Simulation summary

With HSE06, we obtain for oxygen vacancy near the a-SiO2/a-InGaZnO4 interface (model 2) (3.2 angstroms inside the InGaZnO4 (amorphous) from interface 1) (remark: one site in one model; shallow levels aren't counted; the defect moves or rebonds away from this site; a lower state of another sort isn't counted; a lower structure may be missing) a thermodynamically stable charge state for all Fermi levels in the gap of amorphous InGaZnO4 of 2 e.